Computed values

r²SCAN shifted to the HSE06 gap run on Rb2SrTa2O7 in I4/mmm finished: static index of refraction (electronic only) = 1.94, high-frequency relative permittivity = 3.77, n at 589 nm = 1.98, Δn (long-wavelength limit) = 0.051, birefringence value (Δn) at λ = 589 nm = 0.051, constringence = 33
r²SCAN+rVV10 shifted to the HSE06 gap run on LiYI4 in P2/m finished: static index of refraction (electronic only) = 2.06, high-frequency relative permittivity = 4.26, n at 589 nm = 2.15, Δn (long-wavelength limit) = 0.069, birefringence value (Δn) at λ = 589 nm = 0.088, constringence = 17
r²SCAN+rVV10 shifted to the HSE06 gap run on AgBi2SbS5 in Cmc21 finished: static index of refraction (electronic only) = 3.42, high-frequency relative permittivity = 11.7, n at 589 nm = 4.20, Δn (long-wavelength limit) = 0.325, birefringence value (Δn) at λ = 589 nm = 0.840, energy at which direct absorption first reaches 1 per micrometre = 1.17 eV
r²SCAN+U shifted to the HSE06 gap run on ZnFeGeO4 in #91 finished: static index of refraction (electronic only) = 1.97, high-frequency relative permittivity = 3.88, n at 589 nm = 2.02, Δn (long-wavelength limit) = 0.008, birefringence value (Δn) at λ = 589 nm = 0.011, energy at which direct absorption first reaches 1 per micrometre = 3.47 eV
r²SCAN shifted to the HSE06 gap run on AgSO3F in P21 finished: static index of refraction (electronic only) = 1.63, high-frequency relative permittivity = 2.66, n at 589 nm = 1.65, Δn (long-wavelength limit) = 0.047, birefringence value (Δn) at λ = 589 nm = 0.049, constringence = 64
r²SCAN+rVV10 shifted to the HSE06 gap run on Rb2TaNiS4 in #70 finished: static index of refraction (electronic only) = 2.06, high-frequency relative permittivity = 4.24, n at 589 nm = 2.15, Δn (long-wavelength limit) = 0.251, birefringence value (Δn) at λ = 589 nm = 0.310, energy at which direct absorption first reaches 1 per micrometre = 2.56 eV
r²SCAN+rVV10 shifted to the HSE06 gap run on InSeF in #12 finished: static index of refraction (electronic only) = 2.30, high-frequency relative permittivity = 5.31, n at 589 nm = 2.48, Δn (long-wavelength limit) = 0.275, birefringence value (Δn) at λ = 589 nm = 0.393, energy at which direct absorption first reaches 1 per micrometre = 2.36 eV
r²SCAN shifted to the HSE06 gap run on ScNbNi2Sn2 in #160 finished: static index of refraction (electronic only) = 4.46, high-frequency relative permittivity = 19.9, n at 589 nm = 5.08, Δn (long-wavelength limit) = 0.018, birefringence value (Δn) at λ = 589 nm = 0.573, energy at which direct absorption first reaches 1 per micrometre = 1.35 eV
r²SCAN shifted to the HSE06 gap run on Ba4Pd3ThO12 in #166 finished: static index of refraction (electronic only) = 2.30, high-frequency relative permittivity = 5.30, n at 589 nm = 2.41, Δn (long-wavelength limit) = 0.138, birefringence value (Δn) at λ = 589 nm = 0.164, constringence = 15
r²SCAN shifted to the HSE06 gap run on SrSn3O4 in P-62c finished: static index of refraction (electronic only) = 2.37, high-frequency relative permittivity = 5.61, n at 589 nm = 2.59, Δn (long-wavelength limit) = 0.082, birefringence value (Δn) at λ = 589 nm = 0.118, energy at which direct absorption first reaches 1 per micrometre = 2.46 eV
r²SCAN+U shifted to the HSE06 gap run on Sr2NiRhO6 in #225 finished: static index of refraction (electronic only) = 3.10, high-frequency relative permittivity = 9.63, n at 589 nm = 3.63, energy at which direct absorption first reaches 1 per micrometre = 1.27 eV, computed absorption onset relative to the band gap = 0.13 eV, energy at which direct absorption first reaches 10 per micrometre = 1.52 eV
r²SCAN+rVV10 shifted to the HSE06 gap run on LiBaYBr6 in #163 finished: static index of refraction (electronic only) = 1.80, high-frequency relative permittivity = 3.22, n at 589 nm = 1.83, Δn (long-wavelength limit) = 0.006, birefringence value (Δn) at λ = 589 nm = 0.006, constringence = 31
r²SCAN+rVV10 shifted to the HSE06 gap run on tantalum(V) fluoride (TaF5) in #15 finished: static index of refraction (electronic only) = 1.58, high-frequency relative permittivity = 2.49, n at 589 nm = 1.59, Δn (long-wavelength limit) = 0.114, birefringence value (Δn) at λ = 589 nm = 0.121, constringence = 59
r²SCAN+rVV10 shifted to the HSE06 gap run on CsNpBr6 in #166 finished: static index of refraction (electronic only) = 2.03, high-frequency relative permittivity = 4.12, n at 589 nm = 2.35, Δn (long-wavelength limit) = 0.017, birefringence value (Δn) at λ = 589 nm = 0.087, energy at which direct absorption first reaches 1 per micrometre = 2.03 eV
r²SCAN shifted to the HSE06 gap run on K2AuH3 in #15 finished: static index of refraction (electronic only) = 1.95, high-frequency relative permittivity = 3.82, n at 589 nm = 2.12, Δn (long-wavelength limit) = 0.188, birefringence value (Δn) at λ = 589 nm = 0.324, energy at which direct absorption first reaches 1 per micrometre = 1.85 eV
r²SCAN+rVV10 shifted to the HSE06 gap run on SrHg2Cl6 in #12 finished: static index of refraction (electronic only) = 1.86, high-frequency relative permittivity = 3.45, n at 589 nm = 1.91, Δn (long-wavelength limit) = 0.162, birefringence value (Δn) at λ = 589 nm = 0.191, constringence = 20
r²SCAN+rVV10 shifted to the HSE06 gap run on C6H8N2S4 in #14 finished: static index of refraction (electronic only) = 1.96, high-frequency relative permittivity = 3.85, n at 589 nm = 2.05, Δn (long-wavelength limit) = 0.206, birefringence value (Δn) at λ = 589 nm = 0.268, constringence = 14
r²SCAN+U shifted to the HSE06 gap run on LiMo3O8 in #12 finished: static index of refraction (electronic only) = 2.21, high-frequency relative permittivity = 4.89, n at 589 nm = 2.40, Δn (long-wavelength limit) = 0.064, birefringence value (Δn) at λ = 589 nm = 0.158, energy at which direct absorption first reaches 1 per micrometre = 2.61 eV
r²SCAN+rVV10 shifted to the HSE06 gap run on PaI4Cl in #87 finished: static index of refraction (electronic only) = 2.20, high-frequency relative permittivity = 4.84, n at 589 nm = 2.44, Δn (long-wavelength limit) = 0.336, birefringence value (Δn) at λ = 589 nm = 0.472, energy at which direct absorption first reaches 1 per micrometre = 2.52 eV
r²SCAN+rVV10 shifted to the HSE06 gap run on P2Se in #11 finished: static index of refraction (electronic only) = 4.22, high-frequency relative permittivity = 17.8, n at 589 nm = 3.65, Δn (long-wavelength limit) = 1.610, birefringence value (Δn) at λ = 589 nm = 1.102, energy at which direct absorption first reaches 1 per micrometre = 0.92 eV
r²SCAN+U shifted to the HSE06 gap run on CsV3[BP2O8(OH)2]2·2H2O in #12 finished: static index of refraction (electronic only) = 1.66, high-frequency relative permittivity = 2.75, n at 589 nm = 1.68, Δn (long-wavelength limit) = 0.036, birefringence value (Δn) at λ = 589 nm = 0.042, constringence = 40
r²SCAN+rVV10 shifted to the HSE06 gap run on RbAgI4 in C2/m finished: static index of refraction (electronic only) = 2.38, high-frequency relative permittivity = 5.65, Δn (long-wavelength limit) = 1.237, birefringence value (Δn) at λ = 589 nm = 3.744, energy at which direct absorption first reaches 1 per micrometre = 2.06 eV, computed absorption onset relative to the band gap = 0.10 eV
r²SCAN shifted to the HSE06 gap run on K2SnTe3O12 in R-3m finished: static index of refraction (electronic only) = 1.79, high-frequency relative permittivity = 3.22, n at 589 nm = 1.83, Δn (long-wavelength limit) = 0.022, birefringence value (Δn) at λ = 589 nm = 0.023, constringence = 30
r²SCAN shifted to the HSE06 gap run on Fe3Se4S2 in #6 finished: static index of refraction (electronic only) = 3.89, high-frequency relative permittivity = 15.2, n at 589 nm = 5.23, Δn (long-wavelength limit) = 0.493, birefringence value (Δn) at λ = 589 nm = 1.254, energy at which direct absorption first reaches 1 per micrometre = 1.84 eV